1. aluminum nitride: HSE06 (partly with r²SCAN force constants) + 3- and 4-phonon and isotope scattering (remark: not checked against measurements) mean phonon scattering rate at 300 K (2 THz) 3.3 ns⁻¹, mean phonon scattering rate at 300 K (3 THz) 7.3 ns⁻¹, mean phonon scattering rate at 300 K (4 THz) 14 ns⁻¹, mean phonon scattering rate at 300 K (6 THz) 32 ns⁻¹, mean phonon scattering rate at 300 K (8 THz) 66 ns⁻¹, mean phonon scattering rate at 300 K (12 THz) 150 ns⁻¹
2. cubic boron nitride (F-43m): r²SCAN + 3- and 4-phonon and isotope scattering (remark: not checked against measurements) mean phonon scattering rate at 300 K (3 THz) 6.3 ns⁻¹, mean phonon scattering rate at 300 K (4 THz) 8.9 ns⁻¹, mean phonon scattering rate at 300 K (6 THz) 20 ns⁻¹, mean phonon scattering rate at 300 K (8 THz) 28 ns⁻¹, mean phonon scattering rate at 300 K (12 THz) 39 ns⁻¹, mean phonon scattering rate at 300 K (16 THz) 69 ns⁻¹
3. cadmium telluride: PBEsol (partly with r²SCAN force constants) + 3- and 4-phonon and isotope scattering (remark: not checked against measurements) mean phonon scattering rate at 300 K (0.5 THz) 6.3 ns⁻¹, mean phonon scattering rate at 300 K (1 THz) 75 ns⁻¹, mean phonon scattering rate at 300 K (1.5 THz) 160 ns⁻¹
4. germanium: r²SCAN + 3- and 4-phonon and isotope scattering (remark: not checked against measurements) mean phonon scattering rate at 300 K (0.5 THz) 0.68 ns⁻¹, mean phonon scattering rate at 300 K (1 THz) 3.2 ns⁻¹, mean phonon scattering rate at 300 K (1.5 THz) 8.9 ns⁻¹, mean phonon scattering rate at 300 K (2 THz) 20 ns⁻¹, mean phonon scattering rate at 300 K (3 THz) 58 ns⁻¹, mean phonon scattering rate at 300 K (4 THz) 54 ns⁻¹
5. ZnTe (F-43m): r²SCAN + 3- and 4-phonon and isotope scattering (remark: not checked against measurements) mean phonon scattering rate at 300 K (0.5 THz) 3.4 ns⁻¹, mean phonon scattering rate at 300 K (1 THz) 6.7 ns⁻¹, mean phonon scattering rate at 300 K (1.5 THz) 49 ns⁻¹, mean phonon scattering rate at 300 K (2 THz) 67 ns⁻¹
6. zinc oxide: PBEsol (partly with r²SCAN force constants) + 3- and 4-phonon and isotope scattering (remark: not checked against measurements; the longest shear waves are probably too slow) mean phonon scattering rate at 300 K (0.5 THz) 5.6 ns⁻¹, mean phonon scattering rate at 300 K (1 THz) 8.6 ns⁻¹